r2SCAN+rVV10 gives polar orthorhombic (Pca21) HfO2 with Si on 6.25% of the cation sites ((111) film at +2% biaxial strain, one quasi-random Hf30Si2O64 cell, uniform polarization reversal with the polar and spacer layers swapping roles) (remark: not checked against measurements; the polar phase is strongly distorted; another path to the same state is lower) a transition-state energy for polarization switching, relative to the initial polar state of 23.4 meV per formula unit.
RPBE on rescaled r2SCAN geometries gives (111) cleavage through a layer of substitutional Te on Al sites in cubic Al in Fm-3m (tellurium sheet concentration 3.63/nm², equivalent to 1 in every 4 primitive planar cells, neutral supercell, split at an interlayer distance of 2.30 Å) (remark: not checked against measurements; the guests' form in the crystal is probably only metastable) a rigid ΔW_sep per Te atom (doped minus pure crystal) of -0.94 eV, a rigid-block cohesive strength estimated at the separation of maximum traction in r2SCAN of 6.96 GPa and a relative change in peak traction compared with the pure crystal, estimated at the r2SCAN peak opening of -35.6 %.
r2SCAN gives Hf0.5Zr0.5O2 + 18.8 at.% Ti (cation basis), orthorhombic Pbca, antipolar (zero stress, one Hf13Zr13Ti6O64 special quasirandom structure (SQS)) (remark: not checked against measurements) a shortest axis of the pseudocubic unit cell of 4.965 Å, a median of the three pseudocubic lattice parameters of 5.033 Å and a length of the longest pseudocubic cell edge of 5.198 Å.
r2SCAN+rVV10 on rev-vdW-DF2 geometries predicts that an ordered monolayer of the phosphonic acid C10H6F17O3P (R-PO(OH)2 → RPO3* + H2, R = 1H,1H,2H,2H-perfluorodecyl) on clean Mo(110) (remark: this kind of calculation missed its lab check) has a coverage Γ of lowest E per molecule (tested at 2.38, 2.86 and 3.58) of 3.58 molecules/nm².